- AgHgPS4 (Pc): DFT (PBEsol) static dielectric constant κ 13.3
- Mg2CdZnSe2S2 (C2): r2SCAN meta-GGA static dielectric constant κ 7.9
- Al4C2SSe (I-4), +1.8% [100]/[001] shear strain: DFT (PBEsol) static dielectric constant κ 11.3
- AuInSe2 (P1): DFT (PBEsol) static dielectric constant κ 15.4
- Zn4SSe3 (Cm), -0.5% biaxial strain in the (001) plane: r2SCAN meta-GGA static dielectric constant κ 9.2
- Pb4O2SBr2 (C2/m): r2SCAN meta-GGA static dielectric constant κ 26.9
- ordered Mg0.5Cd0.5O (R3m): DFT (PBEsol) (remark: doubtful) static dielectric constant κ 8.7
- SrLaAsS (R3m), +1.8% [11-20]/[0001] shear strain: DFT (PBEsol) (remark: doubtful) static dielectric constant κ 23.2
- Mg2CdZnSe4 (Amm2): r2SCAN meta-GGA static dielectric constant κ 8.2
- ordered In0.25Al0.75As (Cm): DFT (PBEsol) (remark: doubtful) static dielectric constant κ 12.8
- Li5NBr2 (Immm): DFT (PBEsol) static dielectric constant κ 8.0
- ordered Ba0.5Sr0.5O2 (Cmmm), under biaxial strain of -0.5% in the (100) plane: DFT (PBEsol) (remark: doubtful: two programs disagree under PBEsol) static dielectric constant κ 20.8
- Na2ThCl6 (P-31m): r²SCAN+D3(BJ)-ATM static dielectric constant κ 4.8
- Mg2ZnCdTe4 (Pm), +2.4% (001) biaxial strain, out-of-plane dimension fixed: DFT (PBEsol) (remark: doubtful) static dielectric constant κ 10.1
- vacancy-ordered double perovskite rubidium hexachlorostannate: r2SCAN meta-GGA static dielectric constant κ 6.4
- RbIrS2 (P-3m1): r2SCAN meta-GGA static dielectric constant κ 9.7
- In2Ga2S2TeSe (Pm): DFT (PBEsol) (remark: doubtful) static dielectric constant κ 18.9
- NaAgF2 (C2/m): DFT (PBEsol) static dielectric constant κ 5.2
- NaIn3P2Se2 (P-4m2): DFT (PBEsol) (remark: doubtful) static dielectric constant κ 10.9
- BeZnS2 (P-4m2): DFT (PBEsol) static dielectric constant κ 8.3
- PbCO2Cl (C2/m), under biaxial strain of -2% in the (010) plane: DFT (PBEsol) static dielectric constant κ 26.9
- KNa2POS3 (Cm): r2SCAN meta-GGA static dielectric constant κ 7.1
- LaSc5O9 (Cm), -1.6% uniaxial strain along [010]: r2SCAN meta-GGA static dielectric constant κ 22.0
- AgAlSiSe4 (I-4), +2% axial strain along [001] at fixed cross-section: DFT (PBEsol) static dielectric constant κ 9.8
- Al3Ga5Si4O20 (P1): r2SCAN meta-GGA static dielectric constant κ 8.2
- ZnTe (F-43m), +4.5% shear strain between [001] and [110]: r2SCAN meta-GGA static dielectric constant κ 10.6; vs experimental value: unstrained ZnTe (sphalerite, F-43m): static permittivity 9.67
- CaMgPO4F (C2/c), +1.12% [100]/[010] shear strain: DFT (PBEsol) static dielectric constant κ 12.7
- Ag2TlBiCl6 (R3), +3% biaxial strain in the (0001) plane, other dimensions held: r2SCAN meta-GGA static dielectric constant κ 16.9
- GeSiS4 (I-4): DFT (PBEsol) static dielectric constant κ 8.6
- matlockite-type BaFCl, +1.2% [001]/[110] shear strain: r²SCAN+D4 static dielectric constant κ 8.1
- HfF4 (Fdd2): r2SCAN meta-GGA static dielectric constant κ 8.5
- BaSr2TiSn2O9 (P3m1): DFT (PBEsol) static dielectric constant κ 56.6